First-principles data

Compound & Symmetry & Case & Method & Result \\
\hline
BeHgZn2S4 & R3m & +1.5% uniaxial strain along [1-100] & DFT-r2SCAN & average lateral strain -0.435 % \\
LaInCu2O4 & P-3m1 & on the lattice of LaYCu2O4 & DFT-HSE06 & mean distance to the closest neighbouring atom 1.964 Å; In-site bond length averaged over the 6 nearest neighbours 2.311 Å \\